Relaxed structures from a DFT study of interstitial Hf in Al3Hf (I4/mmm)

They can include metastable forms and reference structures, such as a clean host or a free molecule. Learned potentials proposed many of the starting structures, and made any amorphous part.

A periodic cell (Al192Hf65), relaxed in r2SCAN:
257
Lattice="0 0 17.7123 0 15.6879 8.8561 -15.6879 0 -8.8561" pbc="T T T"
Hf -13.797 1.892 -4.611
Al -11.785 0.008 -4.373
Hf -9.834 1.973 -4.381
Al -15.68 3.904 -4.373
Hf -13.716 5.854 -4.382
Al -13.679 0.068 -2.261
Al -15.619 2.009 -2.26
Al -7.749 1.961 -2.279
Hf -12.713 2.971 -2.334
Al -9.703 4.148 -2.315
Al -11.54 5.985 -2.315
Al -13.727 7.938 -2.279
Al -10.245 1.947 -1.433
Al -13.741 5.439 -1.436
Hf -15.671 0.017 -0.004
Hf -11.726 0.048 0.005
Hf -7.933 0.061 -0.011
Al -5.891 1.956 -0.025
Al -1.975 1.954 -0.006
Hf -7.91 3.865 0.002
Hf -3.933 3.919 -0.006
Hf -15.641 3.962 0.005
Al -9.744 5.944 0.015
Al -5.899 5.869 0.003
Hf -15.628 7.755 -0.011
Hf -11.823 7.778 0.002
Al -13.732 9.797 -0.025
Al -9.819 9.789 0.003
Hf -11.769 11.755 -0.006
Al -13.734 13.713 -0.006
Hf -11.696 3.991 0.128
Al -13.703 1.986 0.251
Al -9.795 1.971 0.995
Al -13.717 5.893 0.993
Al -0.052 1.942 2.164
Al -3.932 1.955 2.201
Al -5.87 3.949 2.215
Al -1.97 3.917 2.202
Al -7.797 5.923 2.225
Al -3.925 5.887 2.201
Al -9.765 7.891 2.225
Al -5.866 7.863 2.215
Al -11.74 9.818 2.215
Al -7.825 9.822 2.215
Al -13.733 11.756 2.201
Al -9.802 11.763 2.201
Al -11.771 13.718 2.202
Al -13.746 15.636 2.164
Al -7.668 1.954 2.319
Al -13.735 8.02 2.318
Al -11.886 1.914 2.388
Al -13.774 3.803 2.388
Al -9.735 4.075 2.362
Al -11.614 5.953 2.362
Hf -9.79 1.949 4.417
Hf -5.869 1.951 4.442
Hf -1.968 1.95 4.406
Al -3.925 3.914 4.423
Hf -13.739 5.897 4.418
Hf -5.868 5.893 4.435
Hf -1.986 5.878 4.393
Al -7.827 7.861 4.447
Al -3.924 7.855 4.417
Hf -13.737 9.819 4.442
Hf -9.796 9.819 4.435
Hf -5.874 9.814 4.426
Al -11.774 11.763 4.423
Al -7.834 11.764 4.417
Hf -13.738 13.72 4.406
Hf -9.811 13.702 4.393
Hf -13.747 1.941 4.482
Al -11.763 3.925 4.537
Al -7.82 3.929 4.502
Hf -9.781 5.907 4.474
Al -11.76 7.867 4.502
Al -0.291 5.936 6.546
Al -9.753 15.397 6.546
Al -1.932 0.021 6.629
Al -3.924 1.946 6.636
Al -7.836 1.952 6.646
Al -5.871 3.922 6.648
Al -1.985 3.871 6.637
Al -3.914 5.881 6.643
Al -5.877 7.849 6.643
Al -13.736 7.852 6.646
Al -2.012 7.898 6.633
Al -11.767 9.816 6.648
Al -7.839 9.811 6.643
Al -3.934 9.816 6.641
Al -0.023 9.801 6.631
Al -13.742 11.764 6.636
Al -9.808 11.774 6.643
Al -5.873 11.755 6.641
Al -1.968 11.762 6.639
Al -11.818 13.703 6.637
Al -7.791 13.677 6.633
Al -3.927 13.72 6.639
Al -15.667 13.756 6.629
Al -5.887 15.665 6.631
Al -11.761 1.95 6.654
Al -13.738 3.927 6.654
Al -9.796 3.915 6.656
Al -11.773 5.892 6.656
Al -7.826 5.891 6.655
Al -9.797 7.862 6.655
Hf -3.91 0.004 8.85
Al -13.739 1.95 8.839
Al -9.804 1.951 8.839
Al -1.939 1.974 8.828
Hf -11.767 3.921 8.839
Al -13.737 5.884 8.839
Al -9.802 5.886 8.84
Hf -15.684 11.778 8.849
Hf -3.928 11.76 8.85
Hf -0.008 11.754 8.846
Al -13.714 13.749 8.828
Al -1.973 13.715 8.843
Hf -3.934 15.68 8.846
Hf -0.017 15.671 8.838
Al -5.883 1.953 8.855
Hf -7.841 3.917 8.852
Hf -3.929 3.911 8.856
Al -5.882 5.88 8.854
Al -1.986 5.873 8.884
Hf -11.772 7.847 8.852
Hf -7.841 7.847 8.854
Hf -3.929 7.845 8.856
Al -13.735 9.805 8.855
Al -9.808 9.806 8.854
Al -5.884 9.804 8.86
Al -1.947 9.779 8.853
Hf -11.777 11.759 8.856
Hf -7.844 11.759 8.856
Al -9.815 13.702 8.884
Al -5.91 13.741 8.853
Al -11.758 1.892 10.996
Al -13.796 3.93 10.996
Al -9.771 3.908 11.023
Al -11.78 5.917 11.023
Al -7.847 1.947 11.066
Al -3.926 1.949 11.064
Al -0.043 1.944 11.095
Al -5.88 3.916 11.062
Al -1.987 3.889 11.077
Al -7.83 5.891 11.054
Al -3.928 5.881 11.069
Al -13.741 7.841 11.066
Al -5.878 7.849 11.064
Al -9.797 7.859 11.054
Al -1.982 7.869 11.068
Al -11.772 9.808 11.062
Al -7.839 9.81 11.064
Al -3.928 9.808 11.064
Al -0.034 9.819 11.065
Al -13.739 11.762 11.064
Al -9.807 11.76 11.069
Al -5.88 11.76 11.064
Al -1.974 11.762 11.058
Al -11.799 13.701 11.077
Al -7.819 13.707 11.068
Al -3.926 13.714 11.058
Al -0.02 13.71 11.055
Al -13.744 15.645 11.095
Al -5.869 15.654 11.065
Al -1.977 15.668 11.055
Al -0.172 5.874 11.178
Al -9.814 15.516 11.178
Al -11.793 3.895 12.833
Al -7.837 3.924 13.224
Hf -9.792 5.896 13.23
Al -11.764 7.851 13.224
Hf -1.977 1.949 13.289
Hf -5.886 1.954 13.271
Al -3.931 3.916 13.286
Hf -5.879 5.89 13.276
Hf -1.985 5.885 13.302
Al -7.831 7.857 13.258
Al -3.926 7.853 13.282
Al -0.021 7.858 13.335
Hf -13.735 9.802 13.271
Hf -9.798 9.809 13.276
Hf -5.878 9.81 13.279
Hf -1.971 9.814 13.284
Al -11.772 11.757 13.286
Al -7.836 11.762 13.283
Al -3.925 11.763 13.29
Al -0.01 11.768 13.281
Hf -13.739 13.711 13.289
Hf -9.803 13.703 13.302
Hf -5.874 13.717 13.284
Hf -1.975 13.713 13.277
Al -0.038 15.65 13.28
Al -7.83 15.667 13.335
Al -3.92 15.678 13.281
Al -0.025 3.916 13.372
Al -11.772 15.663 13.372
Al -0.022 1.948 15.508
Al -3.937 1.953 15.495
Al -5.883 3.938 15.49
Al -1.983 3.917 15.505
Al -7.778 5.943 15.498
Al -3.931 5.887 15.503
Al -0.014 5.891 15.503
Al -9.745 7.91 15.498
Al -5.859 7.871 15.494
Al -1.974 7.851 15.504
Al -11.751 9.804 15.49
Al -7.817 9.829 15.494
Al -3.913 9.819 15.499
Al -0.014 9.812 15.505
Al -13.735 11.751 15.495
Al -9.802 11.757 15.503
Al -5.869 11.775 15.499
Al -1.954 11.778 15.496
Al -11.771 13.706 15.505
Al -7.837 13.714 15.504
Al -3.91 13.735 15.496
Al -13.74 15.666 15.508
Al -9.797 15.675 15.503
Al -5.877 15.674 15.505
Hf -0.015 3.922 17.696
Al -1.972 5.884 17.712
Hf -3.928 7.846 17.709
Hf -0.008 7.846 17.707
Hf -7.81 7.878 17.716
Al -5.863 9.825 17.713
Al -1.961 9.811 17.709
Hf -7.842 11.76 17.709
Hf -3.908 11.78 17.708
Al -9.804 13.716 17.712
Al -5.877 13.728 17.709
Al -1.947 13.741 17.691
Hf -11.766 15.673 17.696
Hf -7.842 15.681 17.708
Al -0.016 5.882 19.918
Al -1.97 7.853 19.911
Al -3.916 9.816 19.916
Al -0.008 9.808 19.914
Al -5.873 11.772 19.916
Al -1.96 11.77 19.918
Al -7.836 13.718 19.911
Al -3.919 13.729 19.918
Al -0.009 13.724 19.917
Al -9.806 15.673 19.918
Al -5.881 15.68 19.914
Al -1.964 15.679 19.917
Al -0.013 7.838 22.078
Hf -1.967 9.81 22.129
Al -3.92 11.768 22.121
Al -0.008 11.761 22.132
Hf -5.878 13.721 22.129
Hf -1.966 13.722 22.134
Al -7.85 15.676 22.079
Al -3.927 15.68 22.132
Al -0.014 15.674 22.157
Al -0.011 13.711 24.352
Al -1.977 15.677 24.352

A periodic cell (Al192Hf65), relaxed in r2SCAN:
257
Lattice="0 0 17.7123 0 15.6879 8.8561 -15.6879 0 -8.8561" pbc="T T T"
Al -13.65 0.001 -6.736
Al -15.652 0.037 -4.892
Hf -13.648 2.04 -4.631
Al -11.765 0.029 -4.393
Al -15.66 3.924 -4.394
Hf -14.718 0.961 -2.348
Al -11.821 1.924 -2.282
Al -13.765 3.865 -2.282
Al -5.885 0.01 -2.229
Al -9.77 0.061 -2.24
Al -7.832 1.986 -2.24
Al -9.824 3.911 -2.248
Al -15.627 5.917 -2.24
Al -11.777 5.864 -2.248
Al -13.703 7.856 -2.24
Al -15.678 9.803 -2.228
Hf -7.827 0.021 -0.021
Hf -3.916 0.015 -0.024
Al -9.817 1.958 -0.049
Al -5.874 1.979 -0.022
Hf -11.774 3.914 -0.025
Hf -7.846 3.928 -0.027
Al -13.73 5.871 -0.049
Al -9.81 5.878 -0.042
Hf -11.761 7.842 -0.027
Hf -15.668 7.861 -0.021
Al -13.709 9.814 -0.022
Hf -15.673 11.773 -0.024
Al -13.743 1.945 0.239
Al -1.984 0.024 2.147
Al 0.001 2.038 2.12
Al -15.665 13.704 2.147
Al -9.77 0.042 2.2
Al -5.876 0.016 2.185
Al -11.713 1.987 2.219
Al -7.831 1.983 2.187
Al -3.909 1.984 2.189
Al -9.792 3.941 2.184
Al -5.876 3.939 2.181
Al -1.95 3.947 2.185
Al -13.701 3.975 2.219
Al -15.646 5.918 2.2
Al -11.748 5.896 2.184
Al -7.839 5.891 2.185
Al -3.921 5.902 2.178
Al -9.797 7.85 2.185
Al -5.884 7.848 2.184
Al -13.705 7.857 2.187
Al -15.673 9.812 2.185
Al -11.749 9.812 2.181
Al -7.841 9.804 2.184
Al -13.704 11.779 2.19
Al -9.787 11.767 2.178
Al -11.742 13.738 2.186
Al -13.671 0.128 2.369
Al -15.561 2.017 2.369
Al -3.919 0.007 4.346
Al -3.907 3.944 4.345
Al -15.681 11.769 4.346
Al -11.744 11.781 4.346
Al -7.825 0.015 4.41
Hf -9.78 1.983 4.412
Hf -5.87 1.978 4.394
Al -11.742 3.946 4.425
Al -7.83 3.94 4.399
Hf -13.705 5.908 4.412
Hf -9.791 5.897 4.401
Hf -5.879 5.899 4.396
Hf -1.946 5.918 4.373
Al -15.673 7.863 4.41
Al -11.749 7.858 4.399
Al -7.837 7.852 4.388
Al -3.923 7.855 4.396
Hf -13.71 9.818 4.394
Hf -9.79 9.809 4.396
Hf -5.883 9.806 4.406
Al -7.833 11.765 4.396
Al -3.93 11.758 4.427
Hf -9.771 13.742 4.373
Al -15.682 0.006 4.518
Al -11.732 0.016 4.496
Hf -13.698 1.99 4.462
Hf -1.924 1.96 4.454
Al -15.673 3.956 4.496
Hf -13.729 13.765 4.455
Al -2.005 4.222 6.526
Al -11.466 13.685 6.525
Al -13.707 0.005 6.633
Al -9.774 0.015 6.628
Al -15.684 1.981 6.633
Al -11.735 1.984 6.631
Al -7.82 1.978 6.618
Al -4.005 1.971 6.557
Al -9.78 3.942 6.619
Al -13.705 3.953 6.631
Al -5.87 3.954 6.61
Al -15.673 5.914 6.628
Al -11.746 5.909 6.619
Al -7.83 5.899 6.619
Al -3.966 5.943 6.612
Al -1.949 7.845 6.622
Al -13.71 7.869 6.619
Al -9.789 7.858 6.619
Al -5.884 7.865 6.62
Al -11.734 9.818 6.61
Al -7.823 9.804 6.62
Al -3.918 9.808 6.622
Al -13.717 11.68 6.556
Al -9.745 11.723 6.612
Al -5.88 11.77 6.622
Al -1.959 11.758 6.634
Al -7.843 13.739 6.622
Al -3.931 13.729 6.634
Al -1.504 1.984 7.398
Al -13.704 14.175 7.404
Hf -15.678 0.01 8.818
Hf -11.742 0.009 8.82
Hf -7.824 0.013 8.83
Hf -3.846 0.067 8.837
Al -13.706 1.982 8.82
Al -9.782 1.977 8.83
Al -5.865 1.976 8.81
Hf -15.679 3.947 8.82
Hf -11.74 3.949 8.818
Hf -7.822 3.939 8.826
Hf -3.824 3.872 8.825
Hf -0.029 3.884 8.841
Al -13.711 5.906 8.829
Al -9.784 5.904 8.822
Al -5.848 5.879 8.832
Hf -15.676 7.864 8.83
Hf -11.749 7.865 8.826
Hf -7.829 7.86 8.829
Hf -3.913 7.861 8.835
Al -13.712 9.822 8.811
Al -9.81 9.841 8.832
Al -5.873 9.816 8.84
Al -1.949 9.814 8.834
Hf -15.621 11.842 8.838
Hf -7.828 11.775 8.835
Hf -3.916 11.773 8.834
Hf -11.817 11.865 8.825
Al -5.874 13.739 8.834
Al -1.955 13.733 8.82
Hf -11.805 15.658 8.84
Al -1.941 5.918 8.864
Al -9.771 13.747 8.863
Al -1.961 1.961 9.826
Al -13.728 13.727 9.832
Al -9.787 0.015 11.037
Al -11.705 1.99 11
Al -7.824 1.977 11.036
Al -13.699 3.984 11
Al -9.779 3.952 11.034
Al -5.888 3.966 11.044
Al -15.674 5.901 11.037
Al -11.736 5.909 11.034
Al -7.831 5.905 11.037
Al -3.938 5.913 11.048
Al -13.712 7.864 11.037
Al -9.783 7.857 11.037
Al -5.877 7.86 11.043
Al -1.95 7.859 11.049
Al -11.722 9.8 11.044
Al -7.829 9.812 11.043
Al -3.918 9.81 11.043
Al -9.775 11.75 11.048
Al -5.879 11.77 11.043
Al -1.96 11.761 11.034
Al -7.829 13.738 11.049
Al -3.927 13.728 11.034
Al -4.088 1.978 11.154
Al -1.943 4.103 11.157
Al -13.71 11.599 11.154
Al -11.584 13.745 11.158
Hf -9.788 1.982 13.241
Hf -13.707 5.9 13.241
Al -3.926 11.762 13.237
Hf -1.966 13.723 13.209
Al -7.832 0.018 13.259
Al -3.936 0.003 13.338
Hf -5.888 1.98 13.277
Hf -1.967 1.983 13.254
Al -7.836 3.942 13.26
Al -11.717 3.971 13.258
Al -3.927 3.953 13.314
Hf -9.781 5.907 13.256
Hf -5.882 5.903 13.264
Hf -1.954 5.916 13.282
Al -15.67 7.856 13.259
Al -11.746 7.852 13.26
Al -7.832 7.857 13.27
Al -3.921 7.858 13.262
Hf -13.708 9.8 13.278
Hf -9.785 9.806 13.264
Hf -5.878 9.81 13.259
Hf -1.958 9.811 13.255
Al -15.685 11.752 13.338
Al -11.735 11.761 13.314
Al -7.831 11.767 13.262
Hf -13.706 13.722 13.253
Hf -9.772 13.735 13.282
Hf -5.877 13.73 13.255
Al -0.216 13.636 15.376
Al -2.052 15.472 15.376
Al -1.961 0.017 15.491
Al -3.921 1.98 15.482
Al -5.88 3.946 15.484
Al -1.96 3.945 15.483
Al -7.846 5.885 15.475
Al -3.92 5.905 15.483
Al -9.803 7.842 15.475
Al -5.888 7.845 15.479
Al -1.955 7.863 15.483
Al -11.743 9.808 15.484
Al -7.843 9.801 15.479
Al -3.94 9.791 15.473
Al -0.006 9.815 15.47
Al -5.897 11.749 15.473
Al -2.011 11.71 15.478
Al -13.708 11.768 15.482
Al -9.783 11.768 15.483
Al -15.672 13.727 15.491
Al -11.743 13.729 15.482
Al -7.826 13.733 15.483
Al -3.978 13.677 15.478
Al -5.872 15.682 15.47
Al -1.952 1.981 17.676
Hf -3.914 3.939 17.687
Al -5.879 5.892 17.688
Al -1.953 5.904 17.691
Hf -7.849 7.839 17.687
Hf -3.914 7.86 17.688
Al -9.796 9.809 17.688
Al -5.893 9.795 17.693
Al -1.938 9.83 17.694
Hf -3.947 11.741 17.695
Hf -11.749 11.774 17.687
Hf -7.828 11.774 17.688
Al -13.708 13.736 17.676
Al -9.785 13.736 17.691
Al -2.013 13.675 17.706
Al -5.858 13.751 17.694
Hf -0.06 15.627 17.821
Al -1.955 7.857 19.893
Al -3.932 9.797 19.907
Al -0.017 9.801 19.907
Al -1.992 11.728 19.917
Al -5.891 11.757 19.907
Al -7.832 13.733 19.893
Al -3.959 13.697 19.916
Al -5.886 15.671 19.907
Al -0.144 13.667 20.054
Al -2.021 15.546 20.054
Hf -1.961 9.8 22.127
Hf -5.888 13.727 22.127
Hf -1.976 13.713 22.166

A periodic cell (Al192Hf65), relaxed in r2SCAN:
257
Lattice="0 0 17.7123 0 15.6879 8.8561 -15.6879 0 -8.8561" pbc="T T T"
Hf -15.365 1.95 -6.541
Hf -9.82 1.951 -4.43
Hf -13.705 5.909 -4.401
Al -15.68 7.849 -4.398
Hf -13.633 1.951 -4.337
Al -15.66 3.92 -4.316
Al -15.685 1.95 -2.169
Al -11.74 1.95 -2.182
Al -7.848 1.951 -2.217
Al -13.72 3.939 -2.185
Al -9.793 3.922 -2.21
Al -15.683 5.897 -2.187
Al -11.748 5.89 -2.204
Al -13.717 7.846 -2.198
Al -15.684 9.801 -2.207
Hf -3.869 0.061 -0.012
Al -13.721 1.951 0.018
Al -9.802 1.951 0.012
Al -5.916 1.951 -0.002
Hf -3.869 3.841 -0.012
Hf -15.684 3.918 0.016
Hf -11.76 3.919 0.002
Hf -7.852 3.92 0.001
Al -13.724 5.883 0.012
Al -9.801 5.88 0.005
Al -5.867 5.856 0.002
Hf -15.684 7.843 0.009
Hf -11.758 7.838 0.005
Hf -7.833 7.831 0.003
Al -13.72 9.796 0.005
Al -9.795 9.792 0.001
Hf -11.757 11.749 0.002
Hf -15.681 11.756 0.008
Al -2.01 1.951 1.133
Al -15.686 1.951 2.214
Al -11.749 1.951 2.207
Al -7.845 1.951 2.213
Al -13.714 3.921 2.208
Al -9.798 3.919 2.216
Al -5.92 3.957 2.221
Al -15.677 5.886 2.209
Al -11.755 5.881 2.214
Al -7.851 5.886 2.217
Al -3.948 5.891 2.223
Al -13.717 7.842 2.215
Al -9.8 7.84 2.214
Al -5.885 7.84 2.216
Al -15.682 9.798 2.221
Al -11.755 9.792 2.215
Al -7.835 9.788 2.214
Al -13.709 11.742 2.213
Al -9.783 11.734 2.214
Al -15.652 13.687 2.241
Al -11.719 13.67 2.218
Al -13.603 15.522 2.233
Al -4.176 1.951 2.323
Al -1.932 4.099 2.34
Hf -13.694 1.951 4.389
Hf -9.795 1.951 4.426
Hf -1.964 1.951 4.394
Al -15.673 3.925 4.36
Al -11.748 3.919 4.408
Al -7.847 3.924 4.441
Hf -13.709 5.883 4.425
Hf -9.8 5.881 4.43
Hf -5.887 5.886 4.437
Al -15.675 7.842 4.419
Al -11.757 7.839 4.422
Al -7.841 7.837 4.438
Al -3.923 7.842 4.444
Hf -13.716 9.796 4.433
Hf -9.796 9.79 4.432
Hf -5.881 9.791 4.431
Hf -1.959 9.797 4.433
Al -11.748 11.741 4.444
Al -7.838 11.741 4.427
Al -3.927 11.747 4.417
Hf -9.784 13.693 4.433
Hf -5.895 13.701 4.419
Al -7.853 15.671 4.417
Hf -5.908 1.951 4.458
Al -3.935 3.931 4.471
Hf -1.956 5.902 4.462
Al -15.68 11.74 4.458
Hf -13.705 13.68 4.455
Al -11.728 15.631 4.463
Al -15.66 15.669 4.54
Al -15.462 1.951 6.489
Al -11.736 1.951 6.622
Al -3.92 1.951 6.643
Al -13.683 3.946 6.624
Al -9.798 3.92 6.64
Al -15.647 5.904 6.636
Al -11.745 5.889 6.645
Al -7.841 5.879 6.645
Al -13.71 7.849 6.646
Al -9.794 7.84 6.647
Al -5.881 7.839 6.649
Al -15.684 9.789 6.649
Al -11.753 9.792 6.649
Al -7.84 9.79 6.648
Al -3.921 9.798 6.647
Al -5.891 11.739 6.645
Al -1.96 11.759 6.647
Al -7.851 13.699 6.646
Al -3.97 13.677 6.633
Al -5.921 15.632 6.629
Al -9.793 15.667 6.646
Al -7.849 1.951 6.652
Al -5.886 3.919 6.652
Al -1.949 3.918 6.651
Al -3.924 5.88 6.653
Al -1.96 7.847 6.657
Al -13.717 11.743 6.658
Al -9.796 11.744 6.651
Al -15.683 13.692 6.669
Al -11.748 13.699 6.653
Al -13.72 15.65 6.671
Al -13.703 1.951 8.713
Al -13.724 5.871 8.837
Al -9.801 1.951 8.856
Al -5.884 1.951 8.857
Al -1.954 1.951 8.862
Hf -11.745 3.921 8.851
Hf -7.847 3.914 8.858
Hf -3.916 3.91 8.855
Al -9.795 5.883 8.855
Al -5.88 5.872 8.858
Al -1.956 5.88 8.866
Hf -15.681 7.833 8.864
Hf -11.757 7.84 8.858
Hf -7.837 7.837 8.859
Hf -3.92 7.836 8.858
Al -13.72 9.793 8.861
Al -9.795 9.797 8.857
Al -5.879 9.794 8.859
Al -1.959 9.799 8.859
Hf -15.684 11.746 8.865
Hf -11.758 11.751 8.861
Hf -7.833 11.759 8.859
Hf -3.925 11.752 8.861
Al -13.724 13.707 8.868
Al -9.801 13.71 8.861
Al -5.867 13.733 8.858
Al -1.971 13.701 8.891
Hf -15.684 15.672 8.872
Hf -11.76 15.671 8.859
Hf -7.852 15.67 8.857
Al -11.825 1.951 11.067
Al -7.858 1.951 11.065
Al -3.923 1.951 11.066
Al -9.809 3.916 11.076
Al -5.892 3.919 11.059
Al -1.96 3.912 11.068
Al -13.603 4.067 11.089
Al -15.652 5.903 11.098
Al -11.719 5.919 11.074
Al -7.845 5.878 11.067
Al -3.928 5.881 11.061
Al -13.709 7.848 11.069
Al -5.882 7.839 11.069
Al -1.959 7.845 11.066
Al -9.783 7.856 11.07
Al -15.682 9.791 11.077
Al -11.755 9.798 11.072
Al -7.835 9.802 11.07
Al -3.921 9.796 11.072
Al -13.717 11.747 11.071
Al -9.8 11.749 11.07
Al -5.885 11.749 11.072
Al -1.962 11.746 11.079
Al -15.677 13.704 11.065
Al -11.755 13.709 11.07
Al -7.851 13.703 11.073
Al -3.948 13.698 11.079
Al -5.92 15.632 11.077
Al -13.714 15.669 11.064
Al -9.798 15.671 11.073
Al -1.932 15.49 11.196
Al -3.94 3.929 13.217
Al -15.673 15.664 13.216
Hf -5.91 1.951 13.251
Hf -1.969 1.951 13.333
Al -7.853 3.919 13.273
Al -11.728 3.958 13.319
Hf -9.784 5.897 13.289
Hf -5.895 5.888 13.275
Hf -1.959 5.899 13.258
Al -11.748 7.849 13.3
Al -7.838 7.848 13.283
Al -3.927 7.843 13.273
Hf -13.716 9.793 13.289
Hf -9.796 9.799 13.288
Hf -5.881 9.799 13.287
Hf -1.959 9.792 13.289
Al -15.675 11.748 13.276
Al -3.923 11.747 13.3
Al -11.757 11.75 13.278
Al -7.841 11.753 13.294
Hf -13.709 13.707 13.281
Hf -9.8 13.708 13.286
Hf -5.887 13.704 13.293
Hf -1.956 13.688 13.318
Al -11.748 15.671 13.264
Al -7.847 15.666 13.297
Al -3.935 15.659 13.327
Al -4.182 1.951 15.373
Al -1.978 4.164 15.379
Al -5.921 3.958 15.485
Al -7.851 5.891 15.502
Al -3.97 5.912 15.489
Al -9.796 7.846 15.507
Al -5.891 7.85 15.501
Al -1.96 7.831 15.504
Al -11.753 9.797 15.505
Al -7.84 9.8 15.504
Al -3.921 9.791 15.503
Al -13.71 11.74 15.502
Al -9.794 11.749 15.503
Al -1.96 11.742 15.513
Al -5.881 11.751 15.505
Al -15.647 13.685 15.492
Al -11.745 13.701 15.501
Al -7.841 13.711 15.502
Al -3.924 13.709 15.509
Al -13.683 15.643 15.481
Al -9.798 15.67 15.496
Al -5.886 15.67 15.508
Al -1.949 15.671 15.507
Al -1.974 1.951 16.455
Hf -0.073 0.055 17.692
Hf -0.073 3.846 17.693
Al -1.971 5.888 17.747
Hf -3.925 7.837 17.718
Al -5.879 9.795 17.715
Al -1.959 9.79 17.715
Hf -7.837 11.752 17.715
Hf -3.92 11.754 17.715
Al -13.724 13.718 17.693
Al -9.795 13.707 17.711
Al -5.88 13.718 17.714
Al -1.956 13.71 17.722
Hf -11.745 15.668 17.707
Hf -7.847 15.675 17.714
Hf -3.916 15.679 17.711
Al -1.962 7.844 19.935
Al -3.921 9.793 19.928
Al -5.882 11.75 19.925
Al -1.959 11.744 19.922
Al -7.845 13.711 19.923
Al -3.928 13.708 19.917
Al -9.809 15.673 19.933
Al -5.892 15.671 19.916
Al -1.96 15.677 19.924
Hf -1.959 13.691 22.114
Al -3.94 15.661 22.073
Al -1.978 15.425 24.235
